DFT results

[LAK] trigonal Sn3P2Se6 (P-3), fixed Sn3As2Se6 cell: calculated VBM–CBM gap = 0.31 eV
[rVV10] monoclinic C4H9P7 (P21/m): calculated VBM–CBM gap = 1.35 eV
[hybrid DFT (HSE06)] monoclinic Ta2IrNi8 (C2/m), +0.75% isotropic strain within the (001) plane: calculated VBM–CBM gap = 0.00 eV
[GW (G0W0@PBEsol)] monoclinic InAl5P2As4 (Cm), fixed InAl5P2Sb4 cell: calculated VBM–CBM gap = 1.19 eV
[HSE06+D3(BJ)] 1T-titanium disulfide, +2% strain along the [0001] axis, no transverse cell relaxation: calculated VBM–CBM gap = 0.59 eV; vs expt.: unstrained TiS2 (CdI2 type, P-3m1): band gap = 0.3 eV (single crystal)
[MGGAC] monoclinic Pb4SbBr5 (C2/m), fixed Ba4SbBr5 cell: calculated VBM–CBM gap = 0.93 eV
[hybrid DFT (HSE06)] CaZrSiGeO7 (P1): calculated VBM–CBM gap = 6.47 eV
[r2SCAN-L] cubic AlIrNiGa (F-43m): calculated VBM–CBM gap = 0.00 eV
[MS1] trigonal WMo2S2Se4 (P3m1): calculated VBM–CBM gap = 0.84 eV
[LDA (VWN)] L10 titanium aluminide, uniaxial [001] strain of +0.5%: calculated VBM–CBM gap = 0.00 eV; vs expt.: unstrained TiAl (phase not stated): band gap = 0 eV (metallic, no gap)
[r2SCAN+D3(BJ)] Zr2NbReS8 (Imm2), +1.5% uniaxial strain along [001]: calculated VBM–CBM gap = 0.00 eV
[DFT (LDA)] trigonal In2ZrCl6 (P-31m), under 1.5 GPa: calculated VBM–CBM gap = 1.50 eV
[hybrid DFT (HSE06)] trigonal Sn4CGe3 (P3m1), shear strain of +3.6% between the [0001] and [1-100] directions: calculated VBM–CBM gap = 0.00 eV
[ωB97X] trigonal Sn3Br4I2 (P-3m1), -1% isotropic strain within the (0001) plane: calculated VBM–CBM gap = 6.47 eV
[rev-vdW-DF2] tetragonal MnFeS2 (P-4m2), (001) plane strained biaxially by -1.5%, remaining dimensions unchanged (remark: not the ground state; doubtful): calculated VBM–CBM gap = 0.00 eV
[HSEsol] monoclinic C2H8MgN2O4S2 (P21/c), under 4 GPa: calculated VBM–CBM gap = 5.24 eV
[DFT (r2SCAN)] rhombohedral VCo2Si3 (R3m), +1.5% strain along the [0001] axis, no transverse cell relaxation: calculated VBM–CBM gap = 0.00 eV
[DD-r2SCANH] NaBaTiBiO6 (F-43m): calculated VBM–CBM gap = 2.68 eV
[DFT (r2SCAN)] monoclinic bismuth tungstate (C2/m): calculated VBM–CBM gap = 2.32 eV
[PBEsol+SOC] orthorhombic CoNi2 (Cmcm): calculated VBM–CBM gap = 0.00 eV
[vdW-DF-cx] Ta3Zn (Pm-3n): calculated VBM–CBM gap = 0.00 eV
[r2SCAN+D3(BJ)] Mg3Hg4Se7 (R3m), R3m order with 14% unlike pairs (remark: doubtful: the gap is so narrow that the bands may be crossed or inverted): calculated VBM–CBM gap = 0.12 eV
[hybrid DFT (HSE06)] hexagonal VPt3 (P63/mmc), spin polarization neglected: calculated VBM–CBM gap = 0.00 eV
[hybrid DFT (HSE06)] trigonal LaRh2O6 (P-31m), -2.4% isotropic strain within the (10-10) plane: calculated VBM–CBM gap = 0.00 eV